Task: estimate the HISS result for the oxygen vacancy with an added hydrogen atom near the interface of orthorhombic Hf$_{0.5}$Zr$_{0.5}$O$_2$(100) deposited on amorphous SiO$_2$ (located 3.0 Å inside the orthorhombic Hf$_{0.5}$Zr$_{0.5}$O$_2$ layer from interface 1) (remark: one site in one model; the same calculation in HSE06 missed its lab check).
Answer: thermodynamic transition level (+1/0) with respect to the valence band maximum of orthorhombic Hf$_{0.5}$Zr$_{0.5}$O$_2$ 5.61 eV

Task: estimate the HISS result for near-interface H interstitial in the o-Hf$_{0.5}$Zr$_{0.5}$O$_2$(100)/a-Al$_2$O$_3$ stack (depth of 3.6 Å in amorphous Al$_2$O$_3$ from interface 1, 1 O neighbor(s) in charge state +1, 2 Al neighbor(s) in charge state -1) (remark: one site in one model; a metastable level in HSE06; includes a wider rearrangement of the stack; the same calculation in HSE06 missed its lab check).
Answer: thermodynamic transition level (+1/0) with respect to the valence band maximum of orthorhombic Hf$_{0.5}$Zr$_{0.5}$O$_2$ 6.34 eV